Calculated properties

At the r2SCAN level, a thin (11-20)-oriented layer of CuO2Br (about 9 Å thick (on the ordered crystal's own axes), with Ni for the outermost Cu) shows a magnetic moment of 0.32 μB/atom.
At the MS1 level, I substituting for Te (site 1 of 2) in Pt4SSe5Te2 in P3m1 (1 in 6) shows a density of states within about 0.4 eV of the Fermi level of 0.304 states/eV per atom.
At the LDA level, Te on the As site (TeAs) in BaGe2As2 in P42mc (1 in 16) shows a calculated gap between filled and empty levels of 0.000 eV.
At the PBEsol level, YScCTe (11-20) in P63mc (3.7 Å film) shows an ionization potential of 4.20 eV.
According to MGGAC, a thin (001)-oriented layer of AuBiO2 (about 12 Å thick (on the ordered crystal's own axes)) has an ionization potential of 4.97 eV.
At the HSE06 level, CaNi2O5 (100) in Pmmn (8.9 Å film) shows an electron affinity of 3.72 eV.
At the HSE06 level, Ti substituting for Sc in a sheet of ScPS4 (1 in 6) shows an ionization potential of 6.63 eV.
At the PBEsol level, Fe on the Co site (FeCo) (next to 2 Co, 6 Ni and 4 Pt) in Co3Pt2Ni3 in P-4m2 (1 in 12) shows a substitution energy of -0.24 eV.
According to HSE06, Fe5Co3Pd2 (101) in P4/mmm (10.8 Å film) (remark: doubtful: it includes the strain energy of another functional's geometry) has a surface energy of 2.18 J/m2.
At the r²SCAN+D3(BJ) level, Au8Cu (001) in I4/mmm (3.9 Å film) shows a work function of 5.15 eV.
At the PBEsol+DMFT level, Cr substituting for Mo in MoIr3 in P63/mmc (1 in 6) shows a largest lasting moment of a d shell in the paramagnet of 0.814 μB and a largest instantaneous moment of a d shell of 2.215 μB.
At the PBEsol level, ordered Zn0.75Hg0.25Se in Cm shows a volume of 23.9 Å³/atom.
According to PBEsol, a neutral Pt vacancy in PtAg7 in Fm-3m (32-atom cell, Pt-rich) has a formation energy of 1.48 eV.
At the HSE06 level, SrLaAgSe3 (001) in P21/m (9.7 Å film) shows a calculated smallest direct gap of 2.104 eV.
According to HSE06, Sr4Ti2MoRuO12 in I4/mmm has a calculated band gap of 1.29 eV.
At the SevenNet-0 (machine-learned potential) level, Ba3Nb2SnO9 in P-3m1 shows a shear modulus (Hill average) of 69.29 GPa, a Young's modulus (Hill average) of 174.5 GPa, a highest zone-centre vibration of the computed cell of 581.9 cm⁻¹, an energy of mixing from BaSnO3 and BaNbO3 in the Pm-3m structure of 11.20 meV/atom, a Poisson's ratio (Hill average) of 0.259 and a longitudinal speed of sound in a polycrystal of 5.723 km/s.
According to r²SCAN+D3(BJ)-ATM, Se substituting for F (2-fold site) in BaYF5 in C2/c (1 in 20) has a net spin moment of the cell of 1 μB and a largest spin moment on one atom of 0.709 μB.
According to PBEsol, the (010) surface of Sr5N2S2 in C2/m (7.3 Å film) has an electron affinity of 2.35 eV.
At the HSE06 level, FeBi2F8 in C2/m shows a calculated band gap of 3.14 eV.
At the r2SCAN level, vanadium on the Ti site in ordered Hf0.5Zr0.25Ti0.25O2 in P-42m (1 in 4) shows a substitution energy of 2.37 eV.
According to HSE06, a neutral vanadium antisite on the Sn site in V3Sn in P4/mmm (32-atom cell) has a density of states within about 0.4 eV of the Fermi level of 0.622 states/eV per atom.
According to r2SCAN, Sc2ZrPd (110) in P4/mmm (9.3 Å film) has a surface energy of 1.31 J/m2.
At the PBEsol level, MnNi2Ga3 in P4/mmm shows a transverse speed of sound in a polycrystal of 2.707 km/s and an elastic Debye temperature of 393.5 K.
According to PBEsol, Ru on the Ge site (RuGe) in inverse Heusler Fe2CoGe (1 in 8) has a density of states within about 0.4 eV of the Fermi level of 0.707 states/eV per atom, a spin polarisation near the Fermi level of -5.34 % and a largest spin moment on one atom of 2.637 μB.
At the PET-OMat-S (machine-learned potential) level, a neutral C interstitial in PdCu5Zn6 in Cmmm (36-atom cell, from the pure elements) shows a formation energy of 2.61 eV.
At the HSE06 level, Ca2Ni3O8 (110) in C2/m (5.0 Å film) shows an ionization potential of 6.33 eV.
At the PBEsol level, Au3AgSn2 in Cmcm shows a density of states within about 0.4 eV of the Fermi level of 0.373 states/eV per atom.
At the r2SCAN level, the (101) surface of Nb8Au in I4/mmm (9.5 Å film) shows a density of states within about 0.2 eV of the Fermi level of 1.064 states/eV per atom.
At the PBEsol+SOC level, the (100) surface of UCoP2 in P4/nmm (5.5 Å film) shows a work function of 3.79 eV.
According to r2SCAN, CdAs2 in P21/c has a volume of 27.5 Å³/atom.
At the PET-OMAD-S (machine-learned potential) level, Al on the Ga site (AlGa) in Mg5GaSn in P4/mmm (1 in 8) shows a substitution energy of 0.66 eV.
According to PBEsol, D03 Fe3Ge (110) (4.0 Å film) has a density of states within about 0.2 eV of the Fermi level of 1.006 states/eV per atom, a spin polarisation near the Fermi level of -49.36 % and a largest spin moment on one atom of 2.693 μB.